First-principles data

Task: estimate the r2SCAN result for CrSe$_2$O$_6$ [P2$_1$/c] (remark: doubtful: it includes the strain energy of another functional's geometry).
Answer: formation energy -1.2 eV per atom

Task: estimate the r2SCAN result for Pd$_5$CoGe$_3$ [Amm2].
Answer: DOS within ~0.2 eV of E$_F$ 0.464 states/eV per atom